Q: What does r²SCAN give for a neutral N vacancy in Zr6C5N (space group C2/m)?
A: The change in net magnetic moment per vacancy is 0.00 μ_B.

Q: What does r²SCAN give for V_Nb× in Hf7Nb42Ge23 (space group Pm, no. 6)?
A: The change in net magnetic moment per vacancy is 0.00 μ_B.

Q: What does r2SCAN+U give for a neutral Ni vacancy in Ni5MnO6 (space group P3112)?
A: The change in net magnetic moment per vacancy is 0.00 μ_B.

Task: estimate the r²SCAN result for V_N× in Ti20Mo4N23 (space group P4/mmm, no. 123).
Answer: change in net magnetic moment per vacancy 0.00 μ_B